Computed values

Q: What does MACE-MPA-0 (machine-learned potential) give for YTaN₂O (C2/m, No. 12)?
A: The energy relative to the Fmmm phase is -13.41 meV per atom.